MgAlB4 (space group Immm), Cd substituting for Al, 1 in 4
functional: r2SCAN
remark: doubtful
ΔE_sub: 2.33 eV

C15 ScNi2, Ti substitutional on Sc, sublattice concentration 1/8
functional: PBE
ΔE_sub: 0.60 eV

orthorhombic TiIrO4 (space group #65), N substitutional on O (next to 1 Ir and 2 Ti), sublattice concentration 1/16
functional: MACE-MPA-0 (machine-learned potential)
ΔE_sub: 3.38 eV

CsCl-type AlRu, Cu substitutional on Ru, sublattice concentration 1/16
functional: PET-OMat-S (machine-learned potential)
ΔE_sub: 0.04 eV

CoAg2Al5 (space group P-3m1), Ga substituting for Al (next to 3 Ag and 9 Al), 1 in 20
functional: PBE
ΔE_sub: 0.08 eV

triclinic Zr2Sn2S3Se5 (space group #1), As substitutional on Se (site 4 of 5), sublattice concentration 1/10
functional: vdW-DF
remark: doubtful: it includes the strain energy of another functional's geometry
ΔE_sub: 1.53 eV

rhombohedral In2PAs (space group #160), Cd substitutional on In (next to 3 As and 1 P), in-plane biaxial strain of +3%, (0001) orientation (pseudocubic {111}), 1-in-14 substitution
functional: PET-MAD-S 1.6 (machine-learned potential)
ΔE_sub: 0.82 eV

orthorhombic PdNiSi2 (space group #31), In substitutional on Si (site 2 of 2), sublattice concentration 1/16
functional: PBEsol
remark: doubtful: it includes the strain energy of another functional's geometry
ΔE_sub: 0.82 eV

trigonal MgZn5O6 (space group #156), Al substitutional on Zn (site 2 of 5), sublattice concentration 1/15
functional: PBEsol
ΔE_sub: -2.71 eV

orthorhombic AgCuAl6 (space group #47), Ni substitutional on Cu, sublattice concentration 1/4
functional: PET-OMat-S (machine-learned potential)
ΔE_sub: -0.62 eV

orthorhombic SnSi3O8 (space group #71), Al substitutional on Si (6-fold site), sublattice concentration 1/12
functional: PBE
ΔE_sub: 0.40 eV

trigonal WMoS3Te (space group #156), Sb substitutional on Te, sublattice concentration 1/4
functional: PBE+D3(BJ)
ΔE_sub: 0.89 eV

tetragonal LuCu5 (space group #119), Zr substitutional on Lu, -2% biaxial strain in the (001) plane, 1/4 doping
functional: PET-MAD-S 1.6 (machine-learned potential)
ΔE_sub: 0.20 eV

trigonal HfZrTiN3 (space group #156), vanadium substitutional on Zr, sublattice concentration 1/4
functional: PET-OMat-S (machine-learned potential)
ΔE_sub: 1.76 eV

trigonal TaNb2C3 (space group #164), W substitutional on Nb, sublattice concentration 1/8
functional: rSCAN
remark: doubtful: it includes the strain energy of another functional's geometry
ΔE_sub: 1.67 eV

LiNbO2 (space group P63/mmc), P substituting for O, 1 in 16
functional: r2SCAN
ΔE_sub: 6.39 eV